Calculated properties

At the r2SCAN level, VWCr [Cmcm, No. 63] (remark: metallic, and in good metals electrons carry most of the heat) shows a bulk over shear modulus of 2.41, a longitudinal sound speed of 5.90 km/s, a transverse sound speed of 3.05 km/s, a mean sound speed of 3.41 km/s, a Debye temperature of 426 K and a minimum lattice thermal conductivity of 1.2 W/(m K).

According to r2SCAN, CaY4Zn5 [P4/mmm, No. 123] (remark: metallic, and in good metals electrons carry most of the heat) has a bulk over shear modulus of 1.61, a longitudinal sound speed of 4.51 km/s, a transverse sound speed of 2.63 km/s, a mean sound speed of 2.91 km/s, a Debye temperature of 305 K and a minimum lattice thermal conductivity of 0.67 W/(m K).

At the r2SCAN level, Nb3Mn3Ge2Si [P-62m, No. 189] (remark: metallic, and in good metals electrons carry most of the heat) shows a bulk over shear modulus of 1.57, a longitudinal sound speed of 6.24 km/s, a transverse sound speed of 3.66 km/s, a mean sound speed of 4.05 km/s, a Debye temperature of 489 K and a minimum lattice thermal conductivity of 1.2 W/(m K).

According to r²SCAN+U, Y3MnO7 [C2221, No. 20] has a bulk over shear modulus of 1.84, a longitudinal sound speed of 7.19 km/s, a transverse sound speed of 4.04 km/s, a mean sound speed of 4.49 km/s, a Debye temperature of 575 K and a minimum lattice thermal conductivity of 1.6 W/(m K).

At the r2SCAN level, CaY3Mg8 [P3m1, No. 156] (remark: metallic, and in good metals electrons carry most of the heat) shows a bulk over shear modulus of 1.53, a longitudinal sound speed of 5.43 km/s, a transverse sound speed of 3.21 km/s, a mean sound speed of 3.55 km/s, a Debye temperature of 355 K and a minimum lattice thermal conductivity of 0.74 W/(m K).

At the r²SCAN+U level, PrFeGe2O7 [P21/c, No. 14] shows a bulk over shear modulus of 2.45, a longitudinal sound speed of 6.36 km/s, a transverse sound speed of 3.27 km/s, a mean sound speed of 3.66 km/s, a Debye temperature of 467 K and a minimum lattice thermal conductivity of 1.3 W/(m K).

According to r2SCAN, tetragonal Cs2AgF4 has a bulk over shear modulus of 2.90, a longitudinal sound speed of 3.18 km/s, a transverse sound speed of 1.55 km/s, a mean sound speed of 1.74 km/s, a Debye temperature of 188 K and a minimum lattice thermal conductivity of 0.46 W/(m K).

According to r²SCAN+U, CaFeF5 [P21/c, No. 14] has a bulk over shear modulus of 1.93, a longitudinal sound speed of 5.44 km/s, a transverse sound speed of 3.01 km/s, a mean sound speed of 3.35 km/s, a Debye temperature of 412 K and a minimum lattice thermal conductivity of 1.1 W/(m K).

At the r2SCAN level, UPdGe [Pnma, No. 62] (remark: metallic, and in good metals electrons carry most of the heat) shows a bulk over shear modulus of 2.24, a longitudinal sound speed of 3.77 km/s, a transverse sound speed of 1.99 km/s, a mean sound speed of 2.23 km/s, a Debye temperature of 244 K and a minimum lattice thermal conductivity of 0.58 W/(m K).

According to r2SCAN, Hf2IrGa3 [Cm] (remark: metallic, and in good metals electrons carry most of the heat) has a bulk over shear modulus of 2.50, a longitudinal sound speed of 4.30 km/s, a transverse sound speed of 2.20 km/s, a mean sound speed of 2.46 km/s, a Debye temperature of 285 K and a minimum lattice thermal conductivity of 0.73 W/(m K).

At the r2SCAN level, Dy2Ti2O7 (dysprosium dititanate) [Fd-3m, No. 227] shows a bulk over shear modulus of 1.85, a longitudinal sound speed of 7.21 km/s, a transverse sound speed of 4.04 km/s, a mean sound speed of 4.50 km/s, a Debye temperature of 591 K and a minimum lattice thermal conductivity of 1.7 W/(m K).

At the r2SCAN level, Sc6NbTe2 [P-62m, No. 189] (remark: metallic, and in good metals electrons carry most of the heat) shows a bulk over shear modulus of 1.76, a longitudinal sound speed of 4.80 km/s, a transverse sound speed of 2.73 km/s, a mean sound speed of 3.04 km/s, a Debye temperature of 316 K and a minimum lattice thermal conductivity of 0.70 W/(m K).

According to r2SCAN, Zn3AsP [P21/m, No. 11] has a bulk over shear modulus of 1.81, a longitudinal sound speed of 3.64 km/s, a transverse sound speed of 2.05 km/s, a mean sound speed of 2.28 km/s, a Debye temperature of 253 K and a minimum lattice thermal conductivity of 0.60 W/(m K).

According to r²SCAN+rVV10, C2H4O [P21/c, No. 14] has a bulk over shear modulus of 1.92, a longitudinal sound speed of 4.00 km/s, a transverse sound speed of 2.22 km/s, a mean sound speed of 2.47 km/s, a Debye temperature of 365 K and a minimum lattice thermal conductivity of 1.2 W/(m K).

According to r2SCAN, Fe3Ir2 [C2/m, No. 12] (remark: metallic, and in good metals electrons carry most of the heat) has a bulk over shear modulus of 2.11, a longitudinal sound speed of 5.08 km/s, a transverse sound speed of 2.74 km/s, a mean sound speed of 3.06 km/s, a Debye temperature of 387 K and a minimum lattice thermal conductivity of 1.1 W/(m K).

At the r2SCAN level, CaRuRhC2 [I-4m2, No. 119] (remark: metallic, and in good metals electrons carry most of the heat) shows a bulk over shear modulus of 2.87, a longitudinal sound speed of 5.38 km/s, a transverse sound speed of 2.62 km/s, a mean sound speed of 2.95 km/s, a Debye temperature of 364 K and a minimum lattice thermal conductivity of 1.0 W/(m K).

According to r2SCAN, LiYbW2O8 [P2/c, No. 13] has a bulk over shear modulus of 2.26, a longitudinal sound speed of 4.52 km/s, a transverse sound speed of 2.38 km/s, a mean sound speed of 2.67 km/s, a Debye temperature of 347 K and a minimum lattice thermal conductivity of 0.99 W/(m K).

According to r²SCAN+rVV10, RbHC4O4Cl6 [C2/c, No. 15] has a bulk over shear modulus of 2.15, a longitudinal sound speed of 3.13 km/s, a transverse sound speed of 1.68 km/s, a mean sound speed of 1.88 km/s, a Debye temperature of 213 K and a minimum lattice thermal conductivity of 0.53 W/(m K).

At the r²SCAN+rVV10 level, MgHg2Te3 [Cmc21] shows a bulk over shear modulus of 3.28, a longitudinal sound speed of 2.97 km/s, a transverse sound speed of 1.38 km/s, a mean sound speed of 1.56 km/s, a Debye temperature of 143 K and a minimum lattice thermal conductivity of 0.30 W/(m K).

According to r2SCAN, CoAsP [P21/c, No. 14] has a bulk over shear modulus of 1.29, a longitudinal sound speed of 7.05 km/s, a transverse sound speed of 4.35 km/s, a mean sound speed of 4.80 km/s, a Debye temperature of 591 K and a minimum lattice thermal conductivity of 1.5 W/(m K).

At the r²SCAN+rVV10 level, La6Ge2AsTe3 [C2/m, No. 12] (remark: metallic, and in good metals electrons carry most of the heat) shows a bulk over shear modulus of 1.71, a longitudinal sound speed of 4.20 km/s, a transverse sound speed of 2.41 km/s, a mean sound speed of 2.67 km/s, a Debye temperature of 250 K and a minimum lattice thermal conductivity of 0.50 W/(m K).

At the r2SCAN level, Zr4RhPd [P4/mmm] (remark: metallic, and in good metals electrons carry most of the heat) shows a bulk over shear modulus of 2.77, a longitudinal sound speed of 4.96 km/s, a transverse sound speed of 2.45 km/s, a mean sound speed of 2.75 km/s, a Debye temperature of 303 K and a minimum lattice thermal conductivity of 0.75 W/(m K).

At the r2SCAN level, IrGe2 [I4/mcm, No. 140] (remark: metallic, and in good metals electrons carry most of the heat) shows a bulk over shear modulus of 3.02, a longitudinal sound speed of 4.61 km/s, a transverse sound speed of 2.21 km/s, a mean sound speed of 2.48 km/s, a Debye temperature of 294 K and a minimum lattice thermal conductivity of 0.79 W/(m K).

According to r2SCAN, La2Pd4AgGe3 [P-4m2] (remark: metallic, and in good metals electrons carry most of the heat) has a bulk over shear modulus of 4.90, a longitudinal sound speed of 4.10 km/s, a transverse sound speed of 1.64 km/s, a mean sound speed of 1.86 km/s, a Debye temperature of 205 K and a minimum lattice thermal conductivity of 0.56 W/(m K).

At the r²SCAN+rVV10 level, Eu5Bi3 [P63/mcm, No. 193] (remark: metallic, and in good metals electrons carry most of the heat) shows a bulk over shear modulus of 1.45, a longitudinal sound speed of 2.85 km/s, a transverse sound speed of 1.71 km/s, a mean sound speed of 1.89 km/s, a Debye temperature of 173 K and a minimum lattice thermal conductivity of 0.33 W/(m K).

According to r2SCAN, Mg3Rh2Sn2 [R-3m, No. 166] (remark: metallic, and in good metals electrons carry most of the heat) has a bulk over shear modulus of 2.94, a longitudinal sound speed of 4.62 km/s, a transverse sound speed of 2.24 km/s, a mean sound speed of 2.51 km/s, a Debye temperature of 283 K and a minimum lattice thermal conductivity of 0.72 W/(m K).

According to r2SCAN, CaMgSi (calcium magnesium silicide) [P-62m, No. 189] has a bulk over shear modulus of 1.14, a longitudinal sound speed of 7.17 km/s, a transverse sound speed of 4.56 km/s, a mean sound speed of 5.02 km/s, a Debye temperature of 528 K and a minimum lattice thermal conductivity of 1.1 W/(m K).

According to r2SCAN, weberite-type Dy3TaO7 [C2221, No. 20] has a bulk over shear modulus of 1.73, a longitudinal sound speed of 5.56 km/s, a transverse sound speed of 3.18 km/s, a mean sound speed of 3.53 km/s, a Debye temperature of 444 K and a minimum lattice thermal conductivity of 1.2 W/(m K).

At the r²SCAN+U+rVV10 level, CoSb2O3Br2 [P-1] shows a bulk over shear modulus of 2.62, a longitudinal sound speed of 2.84 km/s, a transverse sound speed of 1.43 km/s, a mean sound speed of 1.60 km/s, a Debye temperature of 175 K and a minimum lattice thermal conductivity of 0.43 W/(m K).

At the r2SCAN level, YHfAl4 [F-43m, No. 216] (remark: metallic, and in good metals electrons carry most of the heat) shows a bulk over shear modulus of 1.22, a longitudinal sound speed of 6.25 km/s, a transverse sound speed of 3.91 km/s, a mean sound speed of 4.31 km/s, a Debye temperature of 485 K and a minimum lattice thermal conductivity of 1.1 W/(m K).

At the r2SCAN level, BaCa3Ga2 [Cmmm, No. 65] (remark: metallic, and in good metals electrons carry most of the heat) shows a bulk over shear modulus of 2.67, a longitudinal sound speed of 3.46 km/s, a transverse sound speed of 1.73 km/s, a mean sound speed of 1.94 km/s, a Debye temperature of 174 K and a minimum lattice thermal conductivity of 0.35 W/(m K).

According to r2SCAN, Sc4AuGa3 [P4/mmm, No. 123] (remark: metallic, and in good metals electrons carry most of the heat) has a bulk over shear modulus of 2.41, a longitudinal sound speed of 4.67 km/s, a transverse sound speed of 2.41 km/s, a mean sound speed of 2.70 km/s, a Debye temperature of 302 K and a minimum lattice thermal conductivity of 0.74 W/(m K).